Formula	Case	Theory	Remark	Result
(0001) face of wurtzite-structure ZnO after hydroxylation, carrying 5.6 OH bridges per nm²	surface Zn atom (bonded to 4 O; 1.3 Å below the adsorbate-free surface's top heavy atom; one of 3 alike) beside intact adsorbed Si2H6, coverage 0.92 per nm²	r²SCAN ΔSCF on r²SCAN+rVV10 geometries	its lab check passed, but had no case like this; the slab has an unscreened polarization field; the slab's own field lowers the top's lines by roughly 0.2 eV against the substrate's; at best metastable, as a reacted form is lower; a bond of the surface opens	core-level Zn 2p3/2 binding-energy shift (relative to the substrate's own line) 0.60 eV; initial-state part of the Zn 2p3/2 shift (relative to the substrate's own line) 0.37 eV
H-terminated Si<sub>0.5</sub>Ge<sub>0.5</sub>(100)-(2×1) (one H per dimer atom)	Zn atom (in CH3Zn; bonded to C, and to Ge of the surface) of reacted ZnMe2 (split into CH3Zn (on Ge) and CH3 (on Si)), coverage 0.82 per nm²	r²SCAN ΔSCF on r²SCAN+rVV10 geometries	not checked against measurements; one random arrangement of the alloy; other products may be lower	core-level Zn 2p3/2 binding-energy shift (relative to Zn bonded to 2 C in gaseous ZnMe2) -1.39 eV; initial-state part of the Zn 2p3/2 shift (relative to Zn bonded to 2 C in gaseous ZnMe2) 0.77 eV; final-state (screening) part of the Zn 2p3/2 shift (relative to Zn bonded to 2 C in gaseous ZnMe2) -2.16 eV